First-principles data

* LaPtGa3 (I4mm): PBEsol E_f -0.8 eV per atom